Calculated properties

Crystal & Space group & System & Method & Remark & Result \\
\hline
3C-SiC & F-43m & Cl on C's site, charge +1, no free-carrier scattering, 1e20 defects/cm³ & PBEsol (partly with r2SCAN force constants) + T-matrix and Boltzmann transport & the same calculation in r2SCAN missed its lab check on dopants that give free carriers; the defect's scattering is probably a little low; may not be converged in the phonon mesh; from a small supercell, whose images affect the defect strongly & κ$_L$ (300 K, defect IFC perturbation only) 242 W/m·K \\
IGZO (ZnInGaO$_4$) & R3m, no. 160 & B-on-Ga substitution, ordered structural model, uncharged defect, orientation-averaged & HSE06 (partly with r2SCAN force constants) + T-matrix and Boltzmann transport & the same calculation in r2SCAN missed its lab check; the real, disordered material conducts heat much less well & lattice thermal conductivity κ$_L$ (300 K, 1e17 defects/cm³) 25.4 W/m·K; κ$_{lat}$(300 K) at a defect concentration of 1×10¹⁸ cm⁻³ 25.3 W/m·K; κ$_L$ at room temperature with 1 × 10¹⁹ defects/cm³ 24.8 W/m·K; lattice heat conductivity for 1 × 10²⁰ defects per cubic centimetre at room temperature 21.1 W/m·K; κ$_{lat}$(300 K) at a defect concentration of 1×10²¹ cm⁻³ 12.5 W/m·K \\
monoclinic gallia & - & C-on-O substitution, threefold (two tetrahedral Ga neighbors) O site, neutral, C relaxed off the site, 1e20 defects/cm³, axes b < c < a & HSE06 (partly with r2SCAN force constants) + T-matrix and Boltzmann transport & the same calculation in r2SCAN missed its lab check & κ$_{ph}$ (∥ a, 300 K) 11.3 W/m·K; κ$_L$ along b at room temperature 17.5 W/m·K; κ$_{ph}$ (⊥ ab, T = 300 K) 15.1 W/m·K \\